* Y2PtIn (space group P4/mmm): DFT (r2SCAN) real part of the dielectric constant at a wavelength of 633 nm -1.1, imaginary permittivity ε″ at 633 nm 17
* KCa2(HPO4)(H2PO4)3·2H2O (space group P1): DFT (r2SCAN) bulk modulus 45 GPa
* Fr2Li2CoO4 (space group P-1): r²SCAN+U average QTAIM atomic volume of Fr 36.0 Å^3, average QTAIM atomic volume of Li 3.1 Å^3, average QTAIM atomic volume of Co 9.1 Å^3, average QTAIM atomic volume of O 17.5 Å^3
* Sc2MgIn2 (space group P4/mbm): DFT (r2SCAN) imaginary part of the dielectric constant due to interband transitions at 0.5 eV 84, imaginary part of the dielectric constant due to interband transitions at 0.75 eV 37, imaginary part of the dielectric constant due to interband transitions at 1 eV 22, imaginary part of the dielectric constant due to interband transitions at 1.25 eV 28, imaginary part of the dielectric constant due to interband transitions at 1.5 eV 22, imaginary part of the dielectric constant due to interband transitions at 2 eV 10
* ZrTi2In (space group P4/mmm): DFT (r2SCAN) wavelength of the reflectance dip 420 nm, dip reflectance 48 %
* MgZr2N (space group R3m): DFT (r2SCAN) reflectivity at 450 nm 43 %, reflectivity at 550 nm 48 %, reflectivity at 633 nm 48 %, reflectivity at 650 nm 50 %
* BaLa3Mg4 (space group Pmmm): DFT (r2SCAN) average partial charge on barium by Bader partitioning 0.78 e, average partial charge on lanthanum by Bader partitioning 0.68 e, average partial charge on magnesium by Bader partitioning -0.71 e
* La5As4Te (space group C2/m): r²SCAN+rVV10 minimum lanthanum–arsenic bond distance d_min 3.02 Å, minimum lanthanum–tellurium bond distance d_min 3.22 Å
* C-type VP3O9 (space group Cc): r²SCAN+U shifted to the HSE06 gap optical absorption edge at 1 μm⁻¹ (direct transitions only) 3.51 eV, calculated absorption onset energy minus bandgap 0.18 eV, optical absorption edge at 10 μm⁻¹ (direct transitions only) 5.74 eV, coefficient of direct absorption for 589 nm light 0.00 per μm, photovoltaic efficiency limit of a 0.5 μm film from direct optical transitions 0.9 %
* Pb2Bi2Se2S3 (space group P-3m1): r²SCAN+rVV10 principal component of the electric field gradient at the selenium site -3.85 ×10²¹ V/m², selenium electric field gradient (EFG) asymmetry parameter 0.00
* Sc7Zr5 (space group Cm): DFT (r2SCAN) electronic DOS at the Fermi energy 1.16 per eV per atom
* Y6ScTe8 (space group Fm-3m): r²SCAN+rVV10 CIELAB lightness 46, CIELAB a* 0.00, b* coordinate in CIELAB colour space -16, chroma C* 16